Within BEEF-vdW on rescaled rev-vdW-DF2 geometries, Ni in place of one Si atom in the top plane of the Si/Ti-terminated TiSi(210) surface (axes b < c < a) (remark: the same calculation in rev-vdW-DF2 missed its lab check on pure metals) is found to have a substitutional defect formation energy E_f (μ_Ni from ferromagnetic bulk Ni, μ_Si from bulk Si) of 1.68 eV and a segregation energy relative to the equivalent site 5.0 Å below the surface (negative if this site is favored) of 0.77 eV.